First-principles data

We ran r2SCAN meta-GGA on CsRbGeO2S [#12] and found that its electron density-of-states effective mass is 0.42 m_0, its effective density of states at the conduction band edge at 300 K is 6.9e+18 cm⁻³, its gap to the next-higher conduction band is 1.23 eV, its mh is 1.8 m_0, its density of states effective mass of holes is 2.1 m_0 and its hole effective density of states (Nv) at 300 K is 7.7e+19 cm⁻³.

We ran r2SCAN meta-GGA on Pa3SiN6 [Cmc21] and found that its electron density-of-states effective mass is 5.7 m_0, its effective density of states at the conduction band edge at 300 K is 3.4e+20 cm⁻³, its energy separation to the next conduction band of the same spin is 0.00 eV, its E_CBM(opposite spin) − E_CBM is 0.10 eV, its mh is 5.3 m_0 and its density of states effective mass of holes is 4.8 m_0.

When Ac2MnO2Se2 [#115] is calculated with r2SCAN meta-GGA, the electron density-of-states effective mass is 0.88 m_0, the effective density of states at the conduction band edge at 300 K is 2.1e+19 cm⁻³, the energy separation to the next conduction band of the same spin is 0.24 eV, the mh is 2.6 m_0, the density of states effective mass of holes is 7.2 m_0 and the hole effective density of states (Nv) at 300 K is 4.8e+20 cm⁻³.

We ran r2SCAN+U on Li3CrCl6 [#148] and found that its electron density-of-states effective mass is 8.7 m_0, its effective density of states at the conduction band edge at 300 K is 6.4e+20 cm⁻³, its energy separation to the next conduction band of the same spin is 0.00 eV, its E_CBM(opposite spin) − E_CBM is 1.31 eV, its mh is 7.7 m_0 and its density of states effective mass of holes is 11 m_0.

When ordered Sr0.5Ca0.5Te [#166] is calculated with r2SCAN+rVV10, the electron density-of-states effective mass is 0.93 m_0, the effective density of states at the conduction band edge at 300 K is 2.3e+19 cm⁻³, the gap to the next-higher conduction band is 2.09 eV, the mh is 0.63 m_0, the density of states effective mass of holes is 0.93 m_0 and the hole effective density of states (Nv) at 300 K is 2.2e+19 cm⁻³.

When Rb2ZnP2Se6 [#2] is calculated with r2SCAN+rVV10, the electron density-of-states effective mass is 1.7 m_0, the effective density of states at the conduction band edge at 300 K is 5.7e+19 cm⁻³, the gap to the next-higher conduction band is 0.15 eV, the mh is 2.5 m_0, the density of states effective mass of holes is 3.4 m_0 and the hole effective density of states (Nv) at 300 K is 1.6e+20 cm⁻³.

When CaHfN2 [#166] is calculated with r2SCAN meta-GGA, the electron density-of-states effective mass is 0.84 m_0, the effective density of states at the conduction band edge at 300 K is 1.9e+19 cm⁻³, the gap to the next-higher conduction band is 4.69 eV, the mh is 0.51 m_0, the density of states effective mass of holes is 0.87 m_0 and the hole effective density of states (Nv) at 300 K is 2e+19 cm⁻³.

We ran r2SCAN+rVV10 on K2TeBr6 [#128] and found that its electron density-of-states effective mass is 1.6 m_0, its effective density of states at the conduction band edge at 300 K is 5.3e+19 cm⁻³, its gap to the next-higher conduction band is 0.00 eV, its mh is 1.9 m_0, its density of states effective mass of holes is 6.1 m_0 and its hole effective density of states (Nv) at 300 K is 3.8e+20 cm⁻³.

We ran r2SCAN+rVV10 on As5Te7I [Cm] and found that its electron density-of-states effective mass is 0.50 m_0, its effective density of states at the conduction band edge at 300 K is 8.8e+18 cm⁻³, its gap to the next-higher conduction band is 0.08 eV, its mh is 0.46 m_0, its density of states effective mass of holes is 1.3 m_0 and its hole effective density of states (Nv) at 300 K is 3.7e+19 cm⁻³.

We ran r2SCAN+rVV10 on BaMgCdCl6 [#163] and found that its electron density-of-states effective mass is 0.55 m_0, its effective density of states at the conduction band edge at 300 K is 1e+19 cm⁻³, its gap to the next-higher conduction band is 0.31 eV, its mh is 8.9 m_0, its density of states effective mass of holes is 13 m_0 and its hole effective density of states (Nv) at 300 K is 1.1e+21 cm⁻³.

When Cs3TlNi2F9 [P-3m1] is calculated with r2SCAN+U, the electron density-of-states effective mass is 0.89 m_0, the effective density of states at the conduction band edge at 300 K is 2.1e+19 cm⁻³, the energy separation to the next conduction band of the same spin is 3.57 eV, the mh is 11 m_0, the density of states effective mass of holes is 11 m_0 and the hole effective density of states (Nv) at 300 K is 9.1e+20 cm⁻³.

We ran r2SCAN meta-GGA on AcO(NO3) [Pmmn] and found that its electron density-of-states effective mass is 10 m_0, its effective density of states at the conduction band edge at 300 K is 8.2e+20 cm⁻³, its gap to the next-higher conduction band is 0.54 eV, its mh is 2.8 m_0, its density of states effective mass of holes is 3.2 m_0 and its hole effective density of states (Nv) at 300 K is 1.4e+20 cm⁻³.

We ran r2SCAN meta-GGA on RbCrSe2 [#160] and found that its electron density-of-states effective mass is 1.1 m_0, its effective density of states at the conduction band edge at 300 K is 2.8e+19 cm⁻³, its energy separation to the next conduction band of the same spin is 0.77 eV, its E_CBM(opposite spin) − E_CBM is 0.81 eV, its mh is 2.7 m_0 and its density of states effective mass of holes is 4.5 m_0.

When Tl3Ba2NpS6 [#12] is calculated with r2SCAN+rVV10, the electron density-of-states effective mass is 5.8 m_0, the effective density of states at the conduction band edge at 300 K is 3.5e+20 cm⁻³, the energy separation to the next conduction band of the same spin is 0.10 eV, the mh is 2.6 m_0, the density of states effective mass of holes is 3.3 m_0 and the hole effective density of states (Nv) at 300 K is 1.5e+20 cm⁻³.

We ran r2SCAN+rVV10 on Cs3TlMg2Br8 [#164] and found that its electron density-of-states effective mass is 6.2 m_0, its effective density of states at the conduction band edge at 300 K is 3.9e+20 cm⁻³, its gap to the next-higher conduction band is 0.10 eV, its mh is 3.3 m_0, its density of states effective mass of holes is 4.8 m_0 and its hole effective density of states (Nv) at 300 K is 2.6e+20 cm⁻³.

We ran r2SCAN meta-GGA on LiMg2OsH7 [#194] and found that its electron density-of-states effective mass is 2.0 m_0, its effective density of states at the conduction band edge at 300 K is 7.1e+19 cm⁻³, its gap to the next-higher conduction band is 0.45 eV, its mh is 4.1 m_0, its density of states effective mass of holes is 7.3 m_0 and its hole effective density of states (Nv) at 300 K is 4.9e+20 cm⁻³.

When PtC10N2H8Br2Cl2 [#2] is calculated with r2SCAN+rVV10, the electron density-of-states effective mass is 5.6 m_0, the effective density of states at the conduction band edge at 300 K is 3.4e+20 cm⁻³, the gap to the next-higher conduction band is 0.32 eV, the mh is 4.5 m_0, the density of states effective mass of holes is 5.8 m_0 and the hole effective density of states (Nv) at 300 K is 3.5e+20 cm⁻³.

When C20H26FNO2 [#1] is calculated with r2SCAN+rVV10, the electron density-of-states effective mass is 11 m_0, the effective density of states at the conduction band edge at 300 K is 9e+20 cm⁻³, the gap to the next-higher conduction band is 0.39 eV, the density of states effective mass of holes is 18 m_0, the hole effective density of states (Nv) at 300 K is 1.9e+21 cm⁻³ and the VB1–VB2 splitting is 0.25 eV.

We ran r2SCAN+rVV10 on C14H12F12I2N2 [#2] and found that its electron density-of-states effective mass is 11 m_0, its effective density of states at the conduction band edge at 300 K is 9.4e+20 cm⁻³, its gap to the next-higher conduction band is 0.33 eV, its mh is 9.8 m_0, its density of states effective mass of holes is 13 m_0 and its hole effective density of states (Nv) at 300 K is 1.2e+21 cm⁻³.

When CdInIO6 [#163] is calculated with r2SCAN meta-GGA, the electron density-of-states effective mass is 0.29 m_0, the effective density of states at the conduction band edge at 300 K is 3.8e+18 cm⁻³, the gap to the next-higher conduction band is 1.74 eV, the mh is 3.5 m_0, the density of states effective mass of holes is 7.4 m_0 and the hole effective density of states (Nv) at 300 K is 5e+20 cm⁻³.

When NaPdPaTe3 [Cmcm] is calculated with r2SCAN+rVV10, the electron density-of-states effective mass is 22 m_0, the effective density of states at the conduction band edge at 300 K is 2.6e+21 cm⁻³, the gap to the next-higher conduction band is 0.00 eV, the mh is 1.2 m_0, the density of states effective mass of holes is 3.2 m_0 and the hole effective density of states (Nv) at 300 K is 1.4e+20 cm⁻³.

We ran r2SCAN+U on Gd2Mo2O7 [#88] and found that its electron density-of-states effective mass is 1.1 m_0, its effective density of states at the conduction band edge at 300 K is 2.8e+19 cm⁻³, its energy separation to the next conduction band of the same spin is 0.40 eV, its E_CBM(opposite spin) − E_CBM is 1.30 eV, its mh is 1.8 m_0 and its density of states effective mass of holes is 3.6 m_0.

We ran r2SCAN meta-GGA on Mg2GaCr3S8 [R-3m] and found that its electron density-of-states effective mass is 0.44 m_0, its effective density of states at the conduction band edge at 300 K is 7.3e+18 cm⁻³, its energy separation to the next conduction band of the same spin is 0.57 eV, its mh is 7.7 m_0, its density of states effective mass of holes is 15 m_0 and its hole effective density of states (Nv) at 300 K is 1.5e+21 cm⁻³.

We ran r2SCAN+rVV10 on CdTe [#87] and found that its electron density-of-states effective mass is 0.16 m_0, its effective density of states at the conduction band edge at 300 K is 1.6e+18 cm⁻³, its gap to the next-higher conduction band is 1.17 eV, its mh is 0.51 m_0, its density of states effective mass of holes is 0.88 m_0 and its hole effective density of states (Nv) at 300 K is 2.1e+19 cm⁻³. In the lab, CdTe (zincblende, F-43m) shows a hole mass of 0.63 m_e (300 K).